Computed values

compound  symmetry  case  method  result
BaSe3Y2  No. 164  in the BaLa2Se3 lattice  GGA-PBEsol  mean nearest-neighbor separation 3.033 Å; mean Y-site bond distance (CN = 6) 2.975 Å
LiCd2GaS4  I-42m  on the lattice of LiZn2GaS4  r²SCAN  mean nearest-neighbor separation 2.283 Å; mean Cd-site bond distance (CN = 4) 2.438 Å
P  No. 10  +1% strain along [010], no Poisson relaxation  r2SCAN+D3(BJ)  mean nearest-neighbor separation 2.217 Å; min. P–1NN distance 2.217 Å; maximum first-shell P–neighbour separation r_max 2.247 Å
Rh2O3(II)-type Ga2O3  -  +2% strain along [001], no Poisson relaxation  HSE06  mean nearest-neighbor separation 1.942 Å; min. O–1NN distance 1.940 Å; maximum first-shell O–neighbour separation r_max 2.122 Å
Hf2S4Se2Sn  No. 164  sheared by +5.4% between the [0001] and [1-100] axes  HSE06+D3  mean nearest-neighbor separation 2.584 Å; min. Hf–1NN distance 2.546 Å; maximum first-shell Hf–neighbour separation r_max 2.549 Å
GeS2  No. 58  in the PbS2 lattice  HSE06  mean nearest-neighbor separation 2.377 Å; mean Ge-site bond distance (CN = 6) 2.988 Å
AsSi  No. 107  in the GeAs lattice  r²SCAN  mean nearest-neighbor separation 2.459 Å; mean Si-site bond distance (CN = 5) 2.624 Å
As4BGaSb2  No. 156  in the GaAl2BAs4 lattice  r²SCAN  mean nearest-neighbor separation 2.320 Å; mean Sb-site bond distance (CN = 4) 2.585 Å
AuBr4Tl  No. 12  (010) biaxial strain, ε∥ = -2.25%, ε⊥ = 0  r2SCAN+rVV10  mean nearest-neighbor separation 2.597 Å; min. Au–1NN distance 2.449 Å; maximum first-shell Au–neighbour separation r_max 2.449 Å
Se4V  No. 124  in the NbSe4 lattice  r²SCAN  mean nearest-neighbor separation 2.608 Å; mean V-site bond distance (CN = 8) 2.608 Å
RuTi5  No. 65  +3% strain along [100], no Poisson relaxation  r²SCAN  mean nearest-neighbor separation 2.682 Å; min. Ru–1NN distance 2.540 Å; maximum first-shell Ru–neighbour separation r_max 2.796 Å
InSe2SnZn3  No. 166  in the Ni3InSnSe2 lattice  GGA-PBEsol  mean nearest-neighbor separation 2.579 Å; mean Zn-site bond distance (CN = 2) 2.524 Å
AgSc4Zr  No. 123  in the MgSc4Zr lattice  r²SCAN  mean nearest-neighbor separation 3.120 Å; mean Ag-site bond distance (CN = 12) 3.077 Å
rock-salt OZn  -  sheared by +3.6% between the [110] and [001] axes  r²SCAN  mean nearest-neighbor separation 2.139 Å; min. Zn–1NN distance 2.139 Å; maximum first-shell Zn–neighbour separation r_max 2.140 Å
Ba3C8Sr  No. 5  sheared by +5.4% between the [100] and [010] axes  HSE06  mean nearest-neighbor separation 1.791 Å; min. C–1NN distance 1.249 Å; maximum first-shell C–neighbour separation r_max 1.252 Å
Si3Sn  No. 166  (0001) biaxial strain, ε∥ = +3%, ε⊥ = 0  r²SCAN  mean nearest-neighbor separation 2.455 Å; min. Si–1NN distance 2.365 Å; maximum first-shell Si–neighbour separation r_max 2.631 Å